hybrid DFT (HSE06) run on Sn4Se3S2 (Cm) finished: calculated energy band gap = 0.00 eV
hybrid DFT (HSE06) run on tetragonal GaPdZr₂ (P4/mmm), (110) slab, 10.7 Å thick film finished: calculated energy band gap = 0.00 eV
DFT (PBEsol) run on monoclinic SnZn₂GeAs₄ (C2) (remark: doubtful: the gap is so narrow that the bands may be crossed or inverted) finished: calculated energy band gap = 0.05 eV
DFT (r2SCAN) run on WSb2S (C2/m), (110) surface, 6.3 Å film finished: calculated energy band gap = 0.00 eV
HISS run on Y3ScC2Se2 (P3m1), (11-20) surface, 9.1 Å film finished: calculated energy band gap = 1.13 eV
HSE06@PBE run on rhombohedral KO₃Br (R3m) finished: calculated energy band gap = 5.02 eV
DFT (PBEsol) run on monoclinic SnPb₄Se₅ (C2/m) finished: calculated energy band gap = 0.00 eV
hybrid DFT (HSE06) run on trigonal Ir₃Si₂ (P3̄m1), (112̄0) slab, 7.9 Å thick film finished: calculated energy band gap = 0.00 eV